Simulation summary

transition-state theory on ωB97M(2)//PBE0-D3(BJ) gives the gas-phase reaction Ti(C5Me5)Et3 → Ti(C5Me5)HEt2 + C2H4 (remark: not checked against measurements) a common logarithm of the unimolecular rate coefficient in the high-pressure limit (s⁻¹), 200 °C of -2.0, a common logarithm of the unimolecular rate coefficient in the high-pressure limit (s⁻¹), 300 °C of 0.7 and a common logarithm of the unimolecular rate coefficient in the high-pressure limit (s⁻¹), 400 °C of 2.5.
transition-state theory on PBE0-D3(BJ) gives the gas-phase reaction PH2(SMe) → PH + MeSH (remark: not checked against measurements; the saddle lies below the separated products; the products need a change of spin) a common logarithm of the unimolecular rate coefficient in the high-pressure limit (s⁻¹), 200 °C of -10.3, a common logarithm of the unimolecular rate coefficient in the high-pressure limit (s⁻¹), 300 °C of -6.1 and a common logarithm of the unimolecular rate coefficient in the high-pressure limit (s⁻¹), 400 °C of -3.2.
transition-state theory on PBE0-D3(BJ) predicts that the gas-phase reaction AsH2Cl → AsH + HCl (remark: not checked against measurements; the products need a change of spin) has a common logarithm of the unimolecular rate coefficient in the high-pressure limit (s⁻¹), 200 °C of -10.8, a common logarithm of the unimolecular rate coefficient in the high-pressure limit (s⁻¹), 300 °C of -6.5 and a common logarithm of the unimolecular rate coefficient in the high-pressure limit (s⁻¹), 400 °C of -3.4.
transition-state theory on PBE0-D3(BJ) gives the gas-phase reaction ReO3(OiPr) → ReO3H + Me2CO (remark: not checked against measurements) a common logarithm of the unimolecular rate coefficient in the high-pressure limit (s⁻¹), 200 °C of -10.3, a common logarithm of the unimolecular rate coefficient in the high-pressure limit (s⁻¹), 300 °C of -6.3 and a common logarithm of the unimolecular rate coefficient in the high-pressure limit (s⁻¹), 400 °C of -3.4.
transition-state theory on ωB97M-V//PBE0-D3(BJ) gives the gas-phase reaction BH2(NHtBu) → BH2(NH2) + Me2C=CH2 (remark: not checked against measurements) a common logarithm of the unimolecular rate coefficient in the high-pressure limit (s⁻¹), 200 °C of -22.5, a common logarithm of the unimolecular rate coefficient in the high-pressure limit (s⁻¹), 300 °C of -16.0 and a common logarithm of the unimolecular rate coefficient in the high-pressure limit (s⁻¹), 400 °C of -11.4.
transition-state theory on PBE0-D3(BJ) gives the gas-phase reaction Ti(NHEt)(NMe2)3 → TiH(NMe2)3 + HN=CHMe (remark: not checked against measurements; the saddle lies below the separated products) a common logarithm of the unimolecular rate coefficient in the high-pressure limit (s⁻¹), 200 °C of -8.4, a common logarithm of the unimolecular rate coefficient in the high-pressure limit (s⁻¹), 300 °C of -4.6 and a common logarithm of the unimolecular rate coefficient in the high-pressure limit (s⁻¹), 400 °C of -2.0.
transition-state theory on CCSD(T)//PBE0-D3(BJ) predicts that the gas-phase reaction BiH2(NHtBu) → BiH2(NH2) + Me2C=CH2 (remark: not checked against measurements) has a common logarithm of the unimolecular rate coefficient in the high-pressure limit (s⁻¹), 200 °C of -14.3, a common logarithm of the unimolecular rate coefficient in the high-pressure limit (s⁻¹), 300 °C of -9.5 and a common logarithm of the unimolecular rate coefficient in the high-pressure limit (s⁻¹), 400 °C of -6.0.
transition-state theory on PBE0-D3(BJ) predicts that the gas-phase reaction AlH2(NEt2) → AlH3 + EtN=CHMe (remark: not checked against measurements; the saddle lies below the separated products) has a common logarithm of the unimolecular rate coefficient in the high-pressure limit (s⁻¹), 200 °C of -1.4, a common logarithm of the unimolecular rate coefficient in the high-pressure limit (s⁻¹), 300 °C of 1.2 and a common logarithm of the unimolecular rate coefficient in the high-pressure limit (s⁻¹), 400 °C of 3.1.